{"formula": "thermal ALD cycle Ru(chd)(CO)3 / purge / O2 / purge for Ru on Ru(10-11)", "case": "doses: 10 Pa for 2 s then 100 Pa for 10 s, with 5 s purges, chd: 1,3-cyclohexadiene", "xc": "a mean-field microkinetic model on rev-vdW-DF2 (worse than guessing on published processes)", "remark": "this model missed its lab check; the precursor already loosens a ligand as it lands; the model has no sink for the precursor's carbon, so any that stays limits growth; saturation is unsure, as dense layers rebuild the surface; by-products leave only because the model's crowding weakens their binding; unlimited, CVD-like growth from an endless supply of gas, with solid C favoured; not yet steady", "net growth per cycle of ruthenium at a deposition temperature of 100 °C [atoms/nm²]": 6.3}